DFT results

HSE06 hybrid DFT gives SrFeO2Cl (C2/m) (remark: not the ground state) a magnetization M of 1.00 μ_B/atom.
DFT (PBEsol) predicts that CeP2 (P21/c) has a magnetization M of 0.09 μ_B/atom.
DFT (PBEsol) predicts that Ba2Co3O5 (Immm) has a magnetization M of 0.67 μ_B/atom.
HISS predicts that UIr2Ge2 (P4/nmm) (remark: not the ground state) has a magnetization M of 0.47 μ_B/atom.
HSE06 hybrid DFT predicts that Fe6Ga (R-3m) has a magnetization M of 2.34 μ_B/atom.
r2SCAN meta-GGA predicts that the (110) facet of Cs2KNiF6 (Fm-3m) (t_film = 9.4 Å) has a magnetization M of 0.14 μ_B/atom.
HSE12 gives a (100) film of EuTiO3Cl (about 9 Å thick) a magnetization M of 1.00 μ_B/atom.
r²SCAN+D3(BJ) gives a sheet of Ca2FeO3Br (P4/nmm) (1 layer) (remark: not the ground state) a magnetization M of 0.67 μ_B/atom.
r2SCAN meta-GGA predicts that the (100) facet of Sr2FeMoO6 (I4/m) (t_film = 8.3 Å) (remark: doubtful) has a magnetization M of 0.40 μ_B/atom.
r2SCAN meta-GGA gives the (010) surface of Ru2Co3Ni2 (Cm) (5.3 Å film) a magnetization M of 1.58 μ_B/atom.
r2SCAN meta-GGA gives the (100) facet of CrPd8 (I4/mmm) (t_film = 8.2 Å) (remark: not the ground state) a magnetization M of 0.25 μ_B/atom.
DFT-LDA predicts that the (100) facet of PuOs2Si2 (I4/mmm) (t_film = 4.1 Å) (remark: doubtful) has a magnetization M of 0.84 μ_B/atom.
rVV10 gives a sheet of MnSbTe (P3m1) (2 layers) a magnetization M of 0.92 μ_B/atom.
HISS gives the (100) facet of SrCuNiF6 (C2) (t_film = 5.4 Å) a magnetization M of 0.33 μ_B/atom.
HSE06 hybrid DFT gives the (100) facet of Co2B (I4/mcm) (t_film = 9.8 Å) a magnetization M of 0.99 μ_B/atom.
mBEEF gives the (001) surface of Pt5Ni4 (C2/m) (7.6 Å film) a magnetization M of 0.59 μ_B/atom.
HSE06 hybrid DFT predicts that the (100) surface of ZrMoO4 (Cmmm) (6.7 Å film) has a magnetization M of 0.33 μ_B/atom.
HSE06 hybrid DFT predicts that the (0001) facet of Fe3Al (P63/mmc) (t_film = 10.3 Å) has a magnetization M of 2.10 μ_B/atom.
r2SCAN meta-GGA predicts that CsRb3Gd4Se8 (R-3m) has a magnetization M of 1.75 μ_B/atom.
r2SCAN meta-GGA predicts that the (11-20) facet of CrZrCN (R3m) (t_film = 4.7 Å) (remark: not the ground state) has a magnetization M of 0.26 μ_B/atom.
rVV10 gives FeCoPt6 (Fm-3m) a magnetization M of 0.87 μ_B/atom.
HISS gives the (100) facet of LaCoNiAs2 (I-4m2) (t_film = 6.1 Å) a magnetization M of 0.38 μ_B/atom.
r2SCAN meta-GGA gives the (110) surface of Fe6PtPdNi2 (P4mm) (7.5 Å film) a magnetization M of 2.04 μ_B/atom.
HSE06 hybrid DFT predicts that an ultrathin sheet of Ta2CrSe6 (C2/m) (layer number N = 1) has a magnetization M of 0.28 μ_B/atom.